First-principles data

We ran DD-PBE0 on HSE06 geometries on a defect pair of Zn at the Sn position and Nb at the Sn position in rutile tin dioxide (+1 charge state, S = 1, near-C1 symmetry) and found that its net unpaired spin on all niobium atoms combined is 0.00 electrons, its net unpaired spin on all oxygen atoms combined is 2.04 electrons, its net unpaired spin on all tin atoms combined is -0.03 electrons and its net unpaired spin on all zinc atoms combined is 0.00 electrons.